Within r2SCAN, a (100)-oriented surface of α-P3N5 in C2/c, monoclinic (PN2 termination above PN, PN2 and N, from the bulk band edges) is found to have an ionization potential of 6.71 eV.

Within HSE06, v_O in AgCuGa2O4 in P-6m2, hexagonal (2g site at (0, 0, 0.18)) (remark: further charges may be stable) is found to have a transition level above valence band (+1/0) of 0.43 eV and a transition level below conduction band (+1/0) of 1.21 eV.

The (111) surface of Bi2Cu5B4O14 in P-1 (ending in O over Bi) was studied in r2SCAN, where its empty surface states below conduction bottom equals 0.30 eV and its tensile surface stress averaged over directions equals -0.2 N/m.

Within r2SCAN+rVV10, a neutral Pt vacancy in PtTe in R-3m (Pt-rich) is found to have a unrelaxed formation energy of 2.39 eV and a change of net moment of 0.0 μB.

Within r2SCAN with HSE06 band edges, Au_i in Y3Au3Sb4 in I-43d, cubic is found to have a transition level above valence band (+1/0) of 0.96 eV and a transition level below conduction band (+1/0) of 0.01 eV.

A (010)-oriented surface of orthorhombic perovskite CsCaI3 (half a plane of CsI termination above I) was studied in r2SCAN+rVV10, where its outer atoms move out from slab middle (Cs) equals -0.25 Å and its outer atoms move out from slab middle (I) equals 0.10 Å.

Within r2SCAN+rVV10, the (010) surface of GeF2 in P212121 (ending in half a plane of Ge over F, F, F, F, 2 Ge and F) is found to have a surface energy of 0.24 J/m².

Mg_Sn in Mg2SnGeP4 in I-4, tetragonal was studied in HSE06, where its transition level above valence band (-1/-2) equals 0.73 eV and its transition level below conduction band (-1/-2) equals 1.54 eV.